Calculated properties

| formula | symmetry | case | method | remark | result |
|---|---|---|---|---|---|
| delta′-SrSiO3 | P2_1/c, no. 14 | Si-site Ge (site 1 of 2), 1-in-8 replacement | HSE06 | - | computed largest spacing between adjacent energy levels near the Fermi level 6.201 eV; computed E_gap (HOMO-LUMO) 6.201 eV |
| beta-BeH2O2 | - | O-site As (site 2 of 2), 1-in-16 replacement | r²SCAN+D3(BJ)-ATM | - | substitutional energy 7.07 eV |
| TlSbO3 | R-3, no. 148 | O-site F, 1-in-18 replacement | r2SCAN | - | total spin magnetic moment of the cell 1 Bohr magnetons; largest local magnetic moment (spin contribution) 0.149 Bohr magnetons |
| MgPSe3 | R-3 | sheet, 3 layers | r²SCAN+D3(BJ) | - | valence band maximum below the vacuum level 6.26 eV |
| RhPt2Zn | I4/mmm, no. 139 | (100) facet, 5.8 Å thick film | r2SCAN | - | DOS near EF (about ±0.2 eV) 0.895 states/eV per atom; DOS spin polarization near EF -0.67 %; largest local magnetic moment (spin contribution) 0.132 Bohr magnetons |
| HfAu5 | Cmmm, no. 65 | (010) facet, 18.1 Å thick film | HISS | doubtful: it includes the strain energy of another functional's geometry | surface energy 1.06 J/m² |
| Ni2AgCuIn2 | P3m1, no. 156 | (11-20) facet, 8.7 Å thick film | LDA | - | DOS near EF (about ±0.2 eV) 0.565 states/eV per atom |
| Ir7Si | Fm-3m | neutral Si vacancy, 32-atom cell | HSE06 | doubtful: the k-mesh, or the interpolation on it, may be too coarse | DOS near EF (about ±0.4 eV) 0.571 states/eV per atom |